Relaxed structures from a DFT study of an As vacancy near the interface of Al2O3 on Ga-terminated GaAs(001)

They can include metastable forms and reference structures, such as a clean host or a free molecule. Learned potentials proposed many of the starting structures, and made any amorphous part.

A periodic cell (Al56As47Ga56H2O95, charge -1), relaxed in r2SCAN:
256
Lattice="11.3358 0 0 0 11.3358 0 -0.0466 0.1965 31.2178" pbc="T T T"
Ga 8.641 8.715 0.17
Ga 2.547 8.838 0.25
Ga 8.135 2.762 0.28
O 1.705 4.101 0.25
Ga 5.766 5.524 0.331
Ga 0.103 11.272 0.322
Ga 5.233 0.486 0.511
Ga 2.829 2.921 0.999
As 9.778 4.319 1.406
As 1.224 7.178 1.492
As 7.022 7.301 1.487
As 4.049 10.084 1.734
As 9.864 10.082 1.75
As 1.292 1.359 1.927
As 6.928 1.484 1.891
As 4.332 4.469 1.962
Ga 8.415 5.787 2.935
Ga 11.175 2.983 3.025
Ga 5.568 8.636 3.024
Ga 2.653 5.863 3.06
Ga 11.257 8.559 3.083
Ga 8.418 0.074 3.22
Ga 2.714 0.036 3.337
Ga 5.657 2.992 3.351
As 9.799 1.593 4.543
As 1.282 4.376 4.47
As 9.806 7.161 4.48
As 4.108 7.266 4.481
As 6.966 9.983 4.544
As 4.153 1.531 4.626
As 7.092 4.476 4.574
As 1.232 9.969 4.642
Ga 5.525 5.816 5.902
Ga 11.227 5.777 5.942
Ga 5.624 0.135 5.993
Ga 11.126 0.111 6.035
Ga 2.683 2.964 5.963
Ga 8.427 3 6.003
Ga 2.708 8.604 6.002
Ga 8.436 8.615 5.959
As 4.124 4.404 7.334
As 1.297 1.512 7.377
As 6.99 1.6 7.369
As 9.845 4.385 7.416
As 1.266 7.213 7.403
As 7.017 7.165 7.363
As 4.135 10.084 7.381
As 9.651 10.093 7.498
Ga 5.319 8.364 8.565
Ga 5.485 2.927 8.777
Ga 11.226 2.914 8.813
Ga 2.701 5.773 8.774
Ga 11.164 8.661 8.826
Ga 2.752 0.176 8.872
Ga 8.415 5.763 8.87
Ga 8.031 0.106 9.06
As 9.834 1.446 10.195
As 1.324 4.349 10.175
As 7.004 4.282 10.214
As 1.354 10.004 10.234
As 4.327 1.384 10.254
As 4.148 7.15 10.262
As 9.696 7.314 10.271
Ga 6.638 10.795 11.237
Ga 2.796 2.85 11.49
Ga 8.456 2.838 11.642
Ga 5.653 5.739 11.639
Ga 11.251 5.835 11.552
Ga 11.274 0.085 11.662
Ga 2.826 8.66 11.722
Ga 8.173 8.783 11.73
As 4.159 4.284 12.917
As 9.938 4.303 12.921
As 4.504 10.079 12.853
As 7.072 1.295 12.983
As 1.427 1.503 13.021
As 1.379 7.119 13.036
As 6.995 7.167 13.119
As 9.917 9.929 13.084
Ga 3.018 0.105 14.305
Ga 5.528 2.817 14.281
Ga 8.525 5.693 14.272
Ga -0.006 2.947 14.413
Ga 2.81 5.653 14.419
Ga 0.036 8.561 14.503
Ga 5.522 8.586 14.55
Ga 8.511 11.307 14.507
As 7.007 4.326 15.526
As 1.689 9.953 15.729
As 9.94 1.473 15.814
As 9.865 7.021 15.82
As 4.165 1.595 15.938
As 1.385 4.293 15.942
As 4.032 7.131 15.885
As 7.109 9.922 16.061
Ga 0.315 0.169 16.935
Ga 8.257 2.844 16.883
Ga 5.663 5.747 17.008
Ga 5.847 0.359 17.198
Ga 0.185 5.957 17.307
Ga 8.227 8.011 17.319
Ga 2.425 2.707 17.566
Ga 2.695 8.528 17.624
O 7.018 1.747 17.893
O 6.702 7.097 17.93
O 0.94 7.659 17.89
H 5.083 4.705 18.046
O 1.347 1.224 18.178
O 8.717 3.681 18.447
O 11.215 10.398 18.397
O 4.348 8.371 18.634
O 4.813 11.202 18.675
Al 11.144 8.692 18.788
O 11.274 5.072 18.921
O 9.458 8.003 18.85
O 2.848 3.87 18.984
O 2.34 9.968 19.216
Al 7.564 2.425 19.491
Al 5.849 7.596 19.505
Al 1.153 11.281 19.534
Al 10.044 3.865 19.666
Al 4.034 9.732 19.763
Al 5.235 0.769 20.083
O 6.41 3.766 20.086
Al 4.408 4.034 20.055
Al 1.406 4.734 20.107
O 4.948 6.05 20.212
O 6.942 0.741 20.322
O 9.148 2.303 20.313
O 0.357 3.156 20.346
O 1.901 6.583 20.272
O 7.368 6.904 20.392
O 6.096 9.287 20.436
Al 8.906 7.688 20.561
O 0.008 8.589 20.575
O 4.373 2.211 20.67
Al 7.25 5.194 20.8
O 10.912 11.277 20.757
O 9.065 4.904 20.857
O 1.875 0.869 21.006
Al 3.488 6.689 21.019
O 8.761 9.364 21.11
O 3.838 8.439 21.156
Al 7.35 10.49 21.198
O 4.311 10.999 21.174
Al 9.754 1.117 21.35
O 3.107 4.64 21.258
Al 0.597 7.064 21.398
Al 10.434 9.794 21.573
Al 0.916 2.197 21.666
O 0.334 5.283 21.657
Al 3.418 1.162 21.8
O 9.908 7.133 22.041
O 8.581 0.243 22.232
Al 5.03 9.277 22.225
Al 10.012 5.259 22.385
O 6.771 5.209 22.522
O 10.783 1.835 22.623
O 2.167 2.75 22.819
O 6.482 10.325 22.84
O 3.553 6.544 22.9
Al 2.984 4.482 23.016
O 1.063 7.681 23.011
O 6.04 7.873 23.032
O 6.681 2.112 23.263
O 9.031 3.853 23.314
Al 5.397 6.185 23.314
O 10.764 9.693 23.315
O 3.995 0.849 23.452
Al 7.24 3.798 23.506
O 4.634 4.368 23.611
O 3.73 9.407 23.596
Al 7.664 0.35 23.753
Al 10.66 7.622 23.816
Al 2.662 7.913 23.778
Al 9.85 2.453 23.998
O 10.639 5.827 24.026
Al 7.134 8.869 24.082
O 1.495 0.698 24.281
Al 5.338 1.625 24.273
Al 0.381 10.679 24.469
Al 3.082 10.896 24.453
Al 1.542 2.583 24.607
O 2.036 4.449 24.553
O 8.246 10.195 24.572
O 8.77 7.812 24.681
O 8.763 1.4 24.844
O 11.159 3.089 24.962
O 1.762 9.701 25.017
O 5.29 6.288 25.072
O 6.42 0.502 25.213
O 6.813 4.217 25.154
Al 4.999 4.458 25.399
Al 10.86 4.808 25.402
O 4.677 2.65 25.518
O 2.33 7.19 25.463
Al 9.481 9.386 25.502
O 11.02 8.177 25.565
O 6.104 8.965 25.622
O 10.607 10.784 25.823
O 3.981 11.399 25.941
Al 2.241 5.468 26.011
Al 1.336 8.47 26.223
O 9.381 5.136 26.333
Al 5.838 7.341 26.335
Al 7.787 1.159 26.421
O 2.024 2.315 26.375
Al 5.641 10.531 26.379
Al 8.949 7.105 26.499
Al 3.697 1.735 26.606
O 3.75 4.87 26.645
Al 7.592 4.576 26.714
O 0.622 5.24 26.735
O 7.325 6.513 26.815
O 7.912 2.79 27.044
O 8.866 8.92 27.095
O 4.597 7.243 27.582
Al 10.529 11.097 27.552
O 6.668 11.505 27.621
O 9.067 0.696 27.803
Al 0.852 2.311 27.769
O 6.041 4.536 27.801
O 2.076 9.024 27.754
O 4.819 9.846 27.858
O 0.69 0.566 28.018
O 10.662 3.173 27.992
O 9.932 6.926 27.994
Al 10.386 5.185 28.104
O 4.338 1.69 28.225
Al 4.497 5.546 28.26
Al 9.002 2.663 28.437
Al 3.731 8.545 28.398
O 10.995 9.709 28.512
O 8.615 4.526 28.753
Al 9.641 8.558 28.769
Al 4.816 11.324 28.782
Al 1.409 10.362 28.923
O 1.845 2.852 29.119
O 3.022 5.391 29.118
Al 7.674 11.47 29.231
Al 6.938 4.875 29.295
O 3.006 11.304 29.293
Al 3.119 1.732 29.54
O 0.083 5.362 29.586
O 5.67 6.052 29.729
O 8.407 9.857 29.712
Al 1.696 4.59 29.795
O 8.265 1.861 29.884
O 3.486 8.496 30.077
O 5.988 11.463 30.101
H 10.754 0.966 30.393
O 9.758 7.737 30.472
O 1.152 10.161 30.707
O 6.876 4.238 30.927
O 3.911 1.989 31.066
Ga 10.835 6.27 31.153

A periodic cell (Al56As47Ga56H2O95, charge -1), relaxed in r2SCAN:
256
Lattice="11.3358 0 0 0 11.3358 0 -0.0466 0.1965 31.2178" pbc="T T T"
Ga 8.686 8.672 0.191
Ga 8.177 2.714 0.286
O 1.758 4.057 0.257
Ga 2.583 8.798 0.254
Ga 5.811 5.469 0.359
Ga 0.151 11.232 0.354
Ga 5.275 0.44 0.51
Ga 2.877 2.878 1.015
As 9.832 4.255 1.408
As 1.281 7.121 1.495
As 7.089 7.224 1.52
As 4.119 10.02 1.727
As 9.925 10.02 1.775
As 6.985 1.41 1.888
As 1.366 1.298 1.958
As 4.395 4.399 1.997
Ga 11.23 2.922 3.033
Ga 8.476 5.679 2.973
Ga 5.635 8.573 3.039
Ga 2.716 5.812 3.072
Ga 0 8.497 3.105
Ga 8.463 11.328 3.234
Ga 2.813 11.303 3.348
Ga 5.725 2.902 3.372
As 9.858 1.509 4.541
As 1.353 4.305 4.471
As 9.865 7.089 4.473
As 4.188 7.193 4.49
As 7.164 4.336 4.631
As 7.013 9.92 4.577
As 4.249 1.438 4.677
As 1.374 9.877 4.657
Ga 5.613 5.749 5.906
Ga 11.286 5.705 5.92
Ga 11.264 0.049 5.96
Ga 2.764 2.893 5.964
Ga 8.459 8.492 5.963
Ga 8.475 2.818 6.082
Ga 2.878 8.55 6.073
Ga 5.663 11.354 6.104
As 4.212 4.317 7.339
As 1.368 1.451 7.38
As 9.909 4.286 7.379
As 1.376 7.113 7.355
As 6.997 7.12 7.369
As 9.832 9.984 7.37
As 7.118 1.346 7.563
As 4.332 9.903 7.558
Ga 8.463 5.716 8.735
Ga 11.276 8.556 8.734
Ga 5.659 2.913 8.766
Ga 11.29 2.877 8.803
Ga 2.78 5.713 8.768
Ga 2.779 11.337 8.801
Ga 5.827 8.508 9.105
Ga 8.469 11.14 9.167
As 9.711 7.289 10.12
As 4.148 1.545 10.153
As 9.897 1.494 10.237
As 1.304 4.378 10.156
As 7.007 4.366 10.212
As 4.125 7.128 10.207
As 1.305 9.999 10.229
Ga 7.845 9.012 10.673
Ga 11.196 5.868 11.522
Ga 8.425 2.909 11.579
Ga 2.693 2.973 11.589
Ga 2.723 8.564 11.618
Ga 11.233 0.079 11.723
Ga 5.598 5.832 11.651
Ga 5.404 0.338 11.816
As 7.023 7.464 12.825
As 9.863 4.374 12.912
As 9.695 9.893 12.863
As 4.13 4.368 12.955
As 1.274 7.164 13.043
As 4.207 10.005 13.032
As 7.039 1.512 13.119
As 1.357 1.557 13.054
Ga 8.445 5.92 14.117
Ga 2.855 0.2 14.437
Ga 5.476 3 14.411
Ga 11.249 3.025 14.42
Ga 2.741 5.737 14.423
Ga 11.2 8.678 14.398
Ga 8.487 11.274 14.443
Ga 5.595 8.594 14.528
As 7.003 4.535 15.509
As 1.533 9.988 15.737
As 9.846 1.521 15.774
As 9.812 7.092 15.786
As 1.337 4.343 15.943
As 4.002 7.225 15.854
As 4.12 1.667 15.982
As 7.083 9.98 16.059
Ga 8.204 2.954 16.845
Ga 0.206 0.228 16.948
Ga 5.612 5.849 17.008
Ga 5.814 0.413 17.199
Ga 0.138 6.01 17.291
Ga 8.197 8.052 17.316
Ga 2.369 2.75 17.578
Ga 2.647 8.592 17.627
O 6.976 1.827 17.853
O 6.662 7.176 17.939
O 0.898 7.699 17.888
H 5.037 4.779 18.013
O 1.278 1.267 18.172
O 8.69 3.728 18.432
O 11.158 10.437 18.41
O 4.305 8.405 18.636
O 4.788 11.239 18.673
O 9.424 8.029 18.848
Al 11.102 8.727 18.789
O 11.241 5.113 18.906
O 2.818 3.907 18.988
O 2.307 10.006 19.2
Al 7.542 2.461 19.463
Al 5.817 7.635 19.518
Al 1.113 11.317 19.529
Al 10.02 3.899 19.651
Al 4.001 9.765 19.766
Al 5.21 0.801 20.086
O 6.384 3.797 20.069
Al 4.383 4.063 20.063
Al 1.377 4.772 20.097
O 4.923 6.077 20.211
O 6.923 0.769 20.293
O 9.13 2.324 20.279
O 0.335 3.19 20.329
O 1.882 6.613 20.269
O 7.343 6.927 20.393
O 6.073 9.317 20.437
Al 8.882 7.709 20.563
O -0.02 8.615 20.574
O 4.352 2.244 20.677
Al 7.229 5.217 20.796
O 10.895 11.303 20.761
O 9.043 4.924 20.852
O 1.855 0.905 20.986
Al 3.466 6.712 21.025
O 8.739 9.386 21.11
O 3.82 8.465 21.155
Al 7.332 10.52 21.189
O 4.282 11.03 21.17
Al 9.734 1.149 21.335
O 3.087 4.669 21.264
Al 0.575 7.091 21.394
Al 0.898 2.232 21.649
O 0.312 5.308 21.643
Al 10.41 9.821 21.577
Al 3.389 1.197 21.808
O 9.888 7.149 22.041
O 8.565 0.269 22.217
Al 5.022 9.293 22.225
Al 9.994 5.273 22.38
O 6.759 5.221 22.519
O 10.767 1.868 22.603
O 2.163 2.755 22.809
O 6.473 10.346 22.835
O 3.547 6.565 22.904
Al 2.979 4.494 23.02
O 1.053 7.694 23.009
O 6.036 7.887 23.024
O 6.673 2.122 23.259
O 9.02 3.865 23.307
Al 5.389 6.2 23.314
O 10.755 9.705 23.313
O 3.984 0.864 23.452
Al 7.23 3.808 23.502
O 4.629 4.38 23.611
O 3.728 9.418 23.596
Al 7.66 0.356 23.748
Al 10.649 7.627 23.817
Al 2.651 7.93 23.784
Al 9.843 2.467 23.993
O 10.637 5.831 24.02
Al 7.136 8.869 24.079
O 1.488 0.698 24.275
Al 5.336 1.626 24.272
Al 0.378 10.677 24.469
Al 3.08 10.904 24.452
Al 1.542 2.581 24.607
O 2.034 4.45 24.555
O 8.248 10.197 24.563
O 8.771 7.814 24.679
O 8.767 1.4 24.834
O 11.161 3.093 24.952
O 1.762 9.697 25.012
O 5.3 6.294 25.07
O 6.423 0.504 25.207
O 6.817 4.217 25.156
Al 5.006 4.461 25.399
Al 10.871 4.812 25.397
O 4.679 2.653 25.518
O 2.33 7.189 25.464
Al 9.477 9.385 25.507
O 11.02 8.174 25.564
O 6.114 8.961 25.618
O 10.61 10.777 25.826
O 3.987 11.399 25.934
Al 2.25 5.467 26.017
Al 1.335 8.467 26.227
O 9.392 5.13 26.329
Al 5.856 7.337 26.338
Al 7.801 1.147 26.418
O 2.03 2.308 26.372
Al 5.65 10.529 26.372
Al 8.964 7.096 26.504
Al 3.706 1.733 26.608
O 3.762 4.871 26.645
Al 7.605 4.567 26.717
O 0.629 5.239 26.735
O 7.339 6.505 26.815
O 7.928 2.778 27.04
O 8.877 8.907 27.101
O 4.625 7.23 27.593
Al 10.548 11.081 27.558
O 6.695 11.482 27.608
O 9.087 0.682 27.798
Al 0.869 2.293 27.777
O 6.057 4.523 27.805
O 2.089 9.011 27.752
O 4.826 9.837 27.844
O 0.709 0.548 28.023
O 10.68 3.156 27.989
O 9.95 6.912 27.997
Al 10.407 5.169 28.108
O 4.353 1.67 28.224
Al 4.517 5.534 28.273
Al 9.02 2.643 28.433
Al 3.746 8.532 28.391
O 11.013 9.691 28.514
O 8.633 4.507 28.748
Al 9.66 8.54 28.779
Al 4.826 11.303 28.783
Al 1.427 10.34 28.933
O 1.869 2.83 29.121
O 3.031 5.379 29.111
Al 7.697 11.439 29.227
Al 6.955 4.838 29.305
O 3.022 11.284 29.298
Al 3.141 1.711 29.55
O 0.106 5.33 29.592
O 8.436 9.826 29.725
Al 1.723 4.564 29.805
O 5.684 6.006 29.755
O 8.293 1.831 29.878
O 3.512 8.479 30.067
O 6.013 11.432 30.086
H 10.801 0.943 30.435
O 9.796 7.706 30.476
O 1.182 10.119 30.715
O 6.917 4.192 30.934
O 3.952 1.949 31.069
Ga 10.867 6.238 31.164

A periodic cell (Al56As47Ga56H2O95, charge -1), relaxed in r2SCAN:
256
Lattice="11.3358 0 0 0 11.3358 0 -0.0466 0.1965 31.2178" pbc="T T T"
Ga 8.64 8.705 0.176
Ga 8.14 2.751 0.29
O 1.724 4.101 0.251
Ga 5.774 5.513 0.345
Ga 2.547 8.833 0.261
Ga 0.103 11.266 0.334
Ga 5.238 0.486 0.523
Ga 2.839 2.916 1.007
As 9.781 4.31 1.418
As 1.224 7.172 1.505
As 7.033 7.283 1.503
As 4.06 10.074 1.741
As 9.856 10.076 1.753
As 1.306 1.349 1.934
As 6.929 1.485 1.91
As 4.343 4.457 1.976
Ga 11.186 2.971 3.028
Ga 8.42 5.764 2.967
Ga 5.582 8.628 3.039
Ga 2.67 5.861 3.068
Ga 11.248 8.555 3.092
Ga 8.407 0.052 3.23
Ga 2.725 0.024 3.349
Ga 5.672 3.005 3.385
As 9.802 1.572 4.536
As 1.292 4.369 4.468
As 4.134 7.249 4.49
As 9.793 7.164 4.501
As 4.177 1.516 4.638
As 7.098 4.483 4.638
As 1.241 9.945 4.644
As 6.972 9.966 4.575
Ga 2.707 2.961 5.948
Ga 11.226 5.771 5.927
Ga 5.592 0.087 6.034
Ga 11.139 0.096 6.015
Ga 8.437 2.956 6.015
Ga 5.577 5.897 5.994
Ga 2.745 8.593 5.997
Ga 8.397 8.566 6.028
As 1.288 1.523 7.349
As 4.157 4.393 7.321
As 7.038 1.51 7.409
As 9.844 4.376 7.403
As 1.307 7.174 7.373
As 4.158 9.991 7.401
As 6.915 7.316 7.538
As 9.685 10.07 7.506
Ga 2.744 0.117 8.741
Ga 5.556 2.935 8.726
Ga 11.247 2.93 8.796
Ga 2.747 5.76 8.769
Ga 8.351 5.758 8.785
Ga 11.259 8.666 8.771
Ga 5.541 8.837 9.14
Ga 8.185 0.091 9.153
As 4.302 1.379 10.129
As 9.88 7.142 10.144
As 9.884 1.509 10.222
As 1.417 4.271 10.151
As 7.016 4.28 10.211
As 4.121 7.146 10.213
As 1.399 9.992 10.224
Ga 6.065 10.886 10.718
Ga 2.85 2.814 11.544
Ga -0.001 0.107 11.603
Ga 0.019 5.709 11.557
Ga 5.587 5.738 11.556
Ga 8.408 2.809 11.672
Ga 2.825 8.584 11.72
Ga 8.694 8.355 11.846
As 4.457 10.072 12.837
As 6.939 1.253 12.894
As 4.186 4.288 12.94
As 9.918 4.29 12.916
As 1.434 1.495 13.041
As 6.956 7.207 13.033
As 1.352 7.104 13.052
As 9.939 10.007 13.074
Ga 8.522 5.727 14.241
Ga 3.027 0.108 14.32
Ga 5.574 2.82 14.282
Ga -0.022 2.953 14.415
Ga 2.809 5.658 14.421
Ga 8.4 11.345 14.442
Ga 0.026 8.562 14.512
Ga 5.525 8.649 14.539
As 7.007 4.377 15.52
As 1.672 9.968 15.731
As 9.903 1.458 15.771
As 9.849 7.037 15.817
As 4.166 1.62 15.937
As 1.381 4.296 15.942
As 4.043 7.157 15.857
As 7.104 9.94 16.059
Ga 0.284 0.178 16.931
Ga 8.26 2.868 16.863
Ga 5.658 5.78 17.002
Ga 5.834 0.381 17.195
Ga 0.185 5.963 17.302
Ga 8.219 8.022 17.323
Ga 2.417 2.709 17.567
Ga 2.686 8.548 17.624
O 7.019 1.766 17.871
O 6.693 7.124 17.934
O 0.933 7.665 17.884
H 5.069 4.732 18.023
O 1.322 1.232 18.17
O 8.723 3.686 18.434
O 11.202 10.4 18.392
O 4.335 8.38 18.628
O 4.808 11.215 18.673
O 9.452 8.006 18.849
Al 11.137 8.695 18.788
O 11.269 5.08 18.916
O 2.846 3.872 18.983
O 2.333 9.977 19.208
Al 7.561 2.432 19.476
Al 5.838 7.605 19.511
Al 1.14 11.288 19.53
Al 10.041 3.871 19.662
Al 4.028 9.74 19.762
Al 5.229 0.777 20.085
O 6.404 3.772 20.072
Al 4.4 4.037 20.06
Al 1.399 4.741 20.108
O 4.938 6.053 20.208
O 6.938 0.748 20.308
O 9.143 2.308 20.303
O 0.353 3.163 20.34
O 1.895 6.589 20.272
O 7.359 6.907 20.392
O 6.09 9.295 20.429
Al 8.898 7.69 20.562
O 0.003 8.594 20.573
O 4.369 2.218 20.676
Al 7.244 5.196 20.799
O 10.905 11.282 20.751
O 9.059 4.908 20.851
O 1.869 0.877 20.998
Al 3.482 6.692 21.022
O 3.838 8.443 21.15
O 8.755 9.368 21.105
Al 7.345 10.496 21.194
O 4.302 11.005 21.171
Al 9.746 1.123 21.344
O 3.099 4.644 21.26
Al 0.589 7.068 21.398
Al 10.428 9.799 21.572
Al 0.91 2.203 21.662
O 0.326 5.286 21.652
Al 3.409 1.168 21.803
O 9.902 7.135 22.039
O 8.573 0.248 22.226
Al 5.025 9.278 22.228
Al 10.004 5.259 22.383
O 6.763 5.208 22.519
O 10.776 1.841 22.615
O 2.164 2.749 22.817
O 6.477 10.328 22.835
O 3.548 6.549 22.901
Al 2.98 4.483 23.02
O 1.057 7.681 23.012
O 6.037 7.874 23.03
O 6.674 2.113 23.263
O 9.025 3.853 23.309
Al 5.392 6.186 23.318
O 10.762 9.697 23.311
O 3.99 0.849 23.452
Al 7.233 3.798 23.507
O 4.63 4.371 23.614
O 3.725 9.407 23.594
Al 7.66 0.35 23.752
Al 10.653 7.621 23.818
Al 2.654 7.916 23.784
Al 9.845 2.454 23.996
O 10.634 5.826 24.023
Al 7.132 8.866 24.085
O 1.491 0.696 24.279
Al 5.334 1.621 24.277
Al 0.378 10.676 24.47
Al 3.079 10.896 24.454
Al 1.539 2.581 24.61
O 2.032 4.448 24.555
O 8.245 10.193 24.567
O 8.767 7.81 24.681
O 8.761 1.398 24.84
O 11.156 3.09 24.958
O 1.76 9.697 25.015
O 5.289 6.29 25.074
O 6.419 0.499 25.212
O 6.812 4.219 25.156
Al 4.999 4.457 25.404
Al 10.858 4.808 25.402
O 4.674 2.648 25.52
O 2.325 7.188 25.466
Al 9.477 9.384 25.506
O 11.017 8.177 25.563
O 6.102 8.965 25.623
O 10.605 10.781 25.824
O 3.98 11.398 25.939
Al 2.238 5.465 26.017
Al 1.331 8.469 26.228
O 9.378 5.136 26.331
Al 5.838 7.341 26.34
Al 7.789 1.153 26.422
O 2.021 2.312 26.376
Al 5.64 10.531 26.386
Al 8.947 7.101 26.503
Al 3.695 1.733 26.609
O 3.749 4.868 26.644
Al 7.592 4.573 26.721
O 0.617 5.239 26.735
O 7.323 6.511 26.818
O 7.91 2.785 27.042
O 8.863 8.915 27.096
O 4.599 7.243 27.587
Al 10.531 11.095 27.555
O 6.677 11.497 27.619
O 9.072 0.698 27.801
Al 0.85 2.309 27.774
O 6.035 4.532 27.8
O 2.073 9.022 27.756
O 4.813 9.845 27.861
O 0.691 0.563 28.021
O 10.659 3.171 27.992
O 9.932 6.923 27.996
Al 10.383 5.181 28.109
O 4.333 1.68 28.228
Al 4.491 5.545 28.264
Al 8.999 2.655 28.436
Al 3.727 8.541 28.402
O 10.993 9.705 28.513
O 8.606 4.521 28.743
Al 9.638 8.555 28.774
Al 4.803 11.315 28.798
Al 1.405 10.356 28.933
O 1.846 2.853 29.119
O 2.999 5.407 29.097
Al 7.67 11.463 29.235
Al 6.929 4.862 29.299
O 2.999 11.301 29.304
Al 3.116 1.731 29.548
O 0.075 5.352 29.593
O 5.656 6.032 29.739
O 8.405 9.848 29.712
Al 1.694 4.592 29.797
O 8.264 1.854 29.885
O 3.48 8.5 30.079
O 5.986 11.458 30.104
H 10.762 0.965 30.402
O 9.759 7.731 30.474
O 1.148 10.152 30.715
O 6.884 4.229 30.932
O 3.917 1.986 31.068
Ga 10.834 6.265 31.164
